DFT results

Calculations on orthorhombic NiFe$_3$O$_6$ (Cmmm, #65) with DFT (PBEsol) yield a magnetic moment per atom of 0.2 μ_B/atom.
Calculations on trigonal LiCrTe$_2$ (P-3m1, #164) with r2SCAN0 yield a magnetic moment per atom of 0.8 μ_B/atom.
With r2SCAN+rVV10, we obtain for cubic Pb$_2$RuBiO$_6$ (Fm-3m, #225) a magnetic moment per atom of 0.3 μ_B/atom.
With MS-B86bl, we obtain for tetragonal Mn$_2$NiIn$_3$ (P4/mmm, #123) (+3% isotropic strain within the (110) plane) a magnetic moment per atom of 1.1 μ_B/atom.
With DFT (PBEsol), we obtain for rhombohedral Na$_2$HgMnCl$_6$ (R3, #146) a magnetic moment per atom of 0.5 μ_B/atom.
Calculations on monoclinic MnRuBr$_6$ (C2/m, #12) with MVS yield a magnetic moment per atom of 0.9 μ_B/atom.
With HSE12s, we obtain for monoclinic BaEu$_2$Cu$_6$Al$_3$ (C2/m, #12) ((010) biaxial strain, ε$_∥$ = +3.6%, ε$_⊥$ = 0) a magnetic moment per atom of 1.3 μ_B/atom.
With HSE06 hybrid DFT, we obtain for orthorhombic K$_2$CuC$_2$O$_6$ (Fdd2, #43) a magnetic moment per atom of 0.1 μ_B/atom.
Calculations on orthorhombic MnB$_4$ (Pnnm, #58) (+3% isotropic strain within the (100) plane) with DFT (PBEsol) yield a magnetic moment per atom of 0.1 μ_B/atom.
With r2SCAN meta-GGA, we obtain for cubic CrIr$_3$ (Pm-3m, #221) a magnetic moment per atom of 0.3 μ_B/atom.
With DFT (PBEsol), we obtain for trigonal Mo$_4$Ir$_3$Ni$_3$ (P3m1, #156) a magnetic moment per atom of 0.1 μ_B/atom.
With r2SCAN-L, we obtain for orthorhombic Zr$_2$Cr$_2$CN$_3$ (Imm2, #44) (constrained to the Zr$_2$Mo$_2$CN$_3$ lattice) a magnetic moment per atom of 0.3 μ_B/atom.
Calculations on orthorhombic Ag$_2$FeSnS$_4$ (Fmm2, #42) (-1% isotropic strain within the (001) plane) with DFT (PBEsol) yield a magnetic moment per atom of 0.0 μ_B/atom.
With TPSS, we obtain for tetragonal MnPd$_5$Si (P4/mmm, #123) (+2.4% isotropic strain within the (001) plane) a magnetic moment per atom of 0.6 μ_B/atom.
Calculations on orthorhombic PtCo$_5$Al$_6$ (Cmmm, #65) with DFT (PBEsol) yield a magnetic moment per atom of 0.1 μ_B/atom.
With PBE0, we obtain for orthorhombic K$_2$FeO$_4$ (Cmcm, #63) a magnetic moment per atom of 0.3 μ_B/atom.
With rev-vdW-DF2, we obtain for C15 PuPt$_2$ a magnetic moment per atom of 1.7 μ_B/atom.
Calculations on Mn2FeSi (I4/mmm) with DFT (PBEsol) (remark: doubtful) yield a magnetic moment per atom of 0.5 μ_B/atom.
With r2SCAN meta-GGA, we obtain for trigonal Mo$_3$Co$_4$Sn$_2$ (P-3m1, #164) (+1.12% [1-100]/[0001] shear strain) a magnetic moment per atom of 0.8 μ_B/atom.
Calculations on orthorhombic Sc$_2$MnNi$_3$ (Cmmm, #65) with MGGAC yield a magnetic moment per atom of 0.8 μ_B/atom.
Calculations on tetragonal Rb$_2$MgMnF$_6$ (P4/mmm, #123) (+1% isotropic strain within the (001) plane) with PBEsol+U (remark: not the ground state) yield a magnetic moment per atom of 0.5 μ_B/atom.
Calculations on trigonal Ba$_3$FeTa$_2$O$_9$ (P-3m1, #164) with HSE06 hybrid DFT yield a magnetic moment per atom of 0.3 μ_B/atom.
With HSE06 hybrid DFT, we obtain for Mn4ZnGaN2 (P-6m2) a magnetic moment per atom of 2.1 μ_B/atom.
With DFT-LDA, we obtain for tetragonal RuAg$_7$ (I4/mmm, #139) a magnetic moment per atom of 0.0 μ_B/atom.
Calculations on hexagonal FeO (P6$_3$mc, #186) (constrained to the CoO lattice) with r2SCAN+SOC yield a magnetic moment per atom of 2.0 μ_B/atom.
With MVS, we obtain for orthorhombic ScMnPb (Pnma, #62) a magnetic moment per atom of 0.0 μ_B/atom.
With PBEsol+SOC, we obtain for tetragonal NpNi$_2$Si$_2$ (I4/mmm, #139) ((110) biaxial strain, ε$_∥$ = +2.25%, ε$_⊥$ = 0) a magnetic moment per atom of 0.0 μ_B/atom.
Calculations on monoclinic ZrTiVS$_6$ (Cm, #8) with r2SCAN meta-GGA yield a magnetic moment per atom of 0.1 μ_B/atom.
With HISS, we obtain for triclinic ZnCdMnNbO$_6$ (P1, #1) (ferromagnetic (010) planes stacked antiferromagnetically) a magnetic moment per atom of 0.0 μ_B/atom.
With AK13, we obtain for rhombohedral SrFeSb$_2$O$_6$ (R3, #146) (constrained to the CaFeSb$_2$O$_6$ lattice) a magnetic moment per atom of 0.4 μ_B/atom.
With r2SCAN meta-GGA, we obtain for hexagonal CeOF (P6$_3$/mmc, #194) a magnetic moment per atom of 0.3 μ_B/atom.
Calculations on tetragonal Pb$_2$RuTaO$_6$ (P4/mmm, #123) (under 10 GPa) with DFT (PBEsol) yield a magnetic moment per atom of 0.1 μ_B/atom.